Computed values

At the r2SCAN level, an ordered alloy formed by replacing 1 out of every 8 N atoms with P in NTi (Fm3̄m) (neutral Ti8N7P cell of symmetry Fm-3m, in tension along [100], other stresses relaxed) (remark: not checked against measurements; earlier instabilities weren't tested; the pure host has one before its peak) shows an ideal tensile strength (first peak of the true stress) of 30.2 GPa, an engineering tensile strain at the peak stress of 15 % and a change in the ideal tensile strength from the pure host's of -5.1 %.

According to r2SCAN+rVV10, a shorted capacitor of polar (Pca21) Hf0.5Zr0.5O2 (001) between Ti-ended TiN(111) electrodes (8 cation planes thick, ordered alloy, rock-salt TiN strained to fit the film, abrupt single-domain model, polarization counted from cubic fluorite, with 1 O removed for each outermost cation at its top interface, polarized away from the top interface) (remark: not checked against measurements; the film became distorted at an interface) has an out-of-plane electric field in the film (negative if it opposes the polarization) of -4.1 MV/cm.

At the PBEsol ΔSCF on r2SCAN+rVV10 geometries level, a surface Hf atom (bonded to 4 O and 2 F, and to Br of the adsorbate; 1.1 Å below the adsorbate-free surface's top heavy atom) beside intact adsorbed HBr on fluorinated monoclinic HfO2(001), with 7.6 bridging F per nm² (coverage 0.95 per nm²) (remark: its lab check passed, but had no case like this; one of several forms of this termination; the surface is metastable, as it has a lower form; its calibration, in a metal, may not carry over; at best metastable, as a reacted form is lower; less sure for a transition metal in a compound) shows a core-level Hf 4f7/2 binding energy (from the vacuum level of the adsorbate-free surface, calibrated to one measured line) of 22.34 eV.

According to transition-state theory on rev-vdW-DF2//r2SCAN+rVV10, the reaction Ge-O-H* + LaCp3 → Ge-O-La(C5H5)2* + CpH (next cycle's ligand exchange; following O-H* + GeCl4 → O-GeCl3* + HCl and then O-GeCl3* + H2O → O-GeCl2(OH)* + HCl and then O-GeCl2(OH)* + H2O → O-GeCl(OH)2* + HCl and then O-GeCl(OH)2* + H2O → O-Ge(OH)3* + HCl; the grafted Ge is bonded to one O of the surface) on α-cristobalite SiO₂(101) slab with 4.9 single Si–OH groups per square nanometer of surface (1.63 nm² supercell) (remark: r2SCAN+rVV10 missed its lab check on barriers; the products lie above the transition state) has a log10 of the rate constant of crossing the barrier in s⁻¹ (from the adsorbed state, 100 °C) of 7.5, a log10 of the rate constant of crossing the barrier in s⁻¹ (from the adsorbed state, 200 °C) of 8.7, a log10 of the rate constant of crossing the barrier in s⁻¹ (from the adsorbed state, 300 °C) of 9.5 and a log10 of the rate constant of crossing the barrier in s⁻¹ (from the adsorbed state, 400 °C) of 10.0.

According to r2SCAN+rVV10 on rev-vdW-DF2 geometries, an ordered monolayer of the thiol C10H5F17S (R-SH → RS* + ½ H2, R = 1H,1H,2H,2H-perfluorodecyl) on bare β-Mo₂N-type tetragonal W₂N(001) (coverage 2.73 molecules nm⁻², 1 per surface cell) (remark: this kind of calculation missed its lab check; such changes were mostly too negative) has a change in work function on coating of 0.73 eV.

According to r2SCAN, interstitial Ag in cubic Y2O3 (Ia-3) (in the lowest form on its migration path) (remark: a rival form or path lies close; not checked against measurements) has a relaxation volume (charge +1, Fermi level at the valence band top) of 12.0 Å³ and a relaxation volume (charge +1, Fermi level at the conduction band bottom) of 16.4 Å³.

According to ωB97M-V/SMD//B3LYP-D4 with no outer waters, the aqueous conversion of [Co(C7H5O2)(H2O)5]⁺ (octahedral, quartet, ligand bound by 1 carboxyl O) to [Co(C7H5O2)(H2O)4]⁺ (octahedral, quartet, ligand bound by 2 carboxyl O) (balanced by liquid water; ligand, in any protonation state: benzoate) (remark: not checked against measurements) has a standard Gibbs energy change at 25 °C of -2.2 kJ/mol.

At the binary-encounter-Bethe (BEB) theory on G0W0 levels//ωB97X-D3(BJ) level, gaseous MoCl5(OSiMe3) (name: pentachloro(trimethylsiloxo)molybdenum) (remark: not checked against measurements) shows a total electron-impact ionization cross section at 12 eV of 1.03 Å², a total electron-impact ionization cross section at 15 eV of 5.39 Å², a total electron-impact ionization cross section at 20 eV of 14.4 Å², a total electron-impact ionization cross section at 30 eV of 26.3 Å², a total electron-impact ionization cross section at 50 eV of 35.4 Å² and a total electron-impact ionization cross section at 70 eV of 36.9 Å².

At the r2SCAN+rVV10 on r2SCAN geometries level, the recoil ejection of F from the surface of initially bare amorphous InGaZnO4, then modified (added HF: 3.4 per nm²) (kick along the outward normal to the F atom, which has 1 F-In bond to the surface and lies 0.90 Å below the highest atom, 1.16 nm² cell at 0 K) (remark: not checked against measurements; a learned potential made the glass) shows a frozen-atom removal energy (to take neutral F far away with every atom frozen) of 5.33 eV.

According to optB88-vdW//rev-vdW-DF2, H₂* on dmpd-precovered Ru(101̄5) (1.8 dmpd/nm²) (1.69 nm² cell, dmpd: 2,4-dimethylpentadienyl) (remark: the same calculation in rev-vdW-DF2 missed its lab check on clean surfaces; an adsorbed state may be short-lived; it may split as it lands; the clean surface's cell may differ in width) has a change in adsorption energy from the clean surface (positive if weaker) of 0.07 eV.

According to ωB97X-D3(BJ), the homogeneous gas-phase protolytic reaction between Rh(CH₃O)₂Cl and CH₃OH producing Rh(CH₃O)₃ and HCl has a Rh-O distance (new bond in the first product) of 1.83 Å, a Rh-O Mayer bond order (new bond in the first product) of 0.88, a Hirshfeld charge on the Rh in the first product of 0.53 e, a H-Cl distance (new bond in the second product) of 1.28 Å and a H-Cl Mayer bond order (new bond in the second product) of 0.99.

According to HSE06 on r2SCAN geometries, an O atom (bonded to 2 In and 2 Zn; 4.00 Å from the defect) at interstitial H (charge -1; as H on metal; nearest metals Zn at 2.0 Å, In at 2.0 Å, Zn at 2.0 Å, Zn at 2.3 Å and Zn at 3.1 Å) in non-crystalline In-Zn oxide of metal composition In:Zn = 2:1 (remark: such values missed their lab check; a learned potential made the glass; it may ionize in a larger cell; usually not the lowest form at this charge; the sign means little, as η is near 1) has a quadrupole coupling C_Q of ¹⁷O of 1.99 MHz.